Computed values

compound	symmetry	method	result
Na2NpO3	C2/m	r2SCAN shifted to the HSE06 gap	energy at which direct absorption first reaches 1 per micrometre 3.36 eV; calculated absorption threshold measured from the band-gap energy 0.02 eV; energy at which direct absorption first reaches 10 per micrometre 3.44 eV; 589 nm absorption coefficient due to k-conserving transitions 0.00 per μm; maximum theoretical PV efficiency for a 0.5-micrometer-thick absorber (direct absorption only) 1.9 %
Ba3Nb2MoO9 (barium niobium molybdenum oxide)	P-3m1	r2SCAN+U	occupation n_5p per Ba atom 5.9; centre of gravity of the occupied Ba 5p states with respect to the Fermi energy -13.78 eV; occupation n_4d per Nb atom 2.7; centre of gravity of the occupied Nb 4d states with respect to the Fermi energy -6.05 eV; occupation n_4d per Mo atom 4.1; centre of gravity of the occupied Mo 4d states with respect to the Fermi energy -4.52 eV
intermetallic Ca2In3	Fdd2	r2SCAN	mean atomic volume 28 A^3/atom
C8H7BaNO5	P-1	r2SCAN + spin-orbit coupling	hole-band spin splitting 0.00 meV; linear-in-k valence-band spin-splitting parameter 0.00 eV Å; conduction-electron spin splitting 0.00 meV; conduction band spin splitting parameter αc 0.00 eV Å